Calculated properties

According to r²SCAN, MgZnRb2F6 (magnesium zinc rubidium fluoride) (No. 225) has a min. optical phonon freq. at Γ (imag. as negative) of 112.5 cm⁻¹, an average ε_∞ of 2.248, a long-wavelength index of refraction (isotropic average) of 1.499 and a linear birefringence (e-ray index minus o-ray index) of 0.000.
According to DFT-LDA, RbFeF6 (R-3m) has a maximum local spin moment of 2.301 Bohr magnetons.
According to PET-OMat-S (machine-learned potential), the Mg-Nb-Au compound Mg2NbAu3 (No. 123) has a mean atomic volume of 17.8 Å³ per atom.
According to GGA-PBEsol, the Mo-Pt-Ag compound MoPt2Ag (No. 123) has an a-axis length of 2.781 Å, a c-axis length of 7.929 Å, a mass density of 16.09 g/cm^3 and a mean NN distance of 2.725 Å.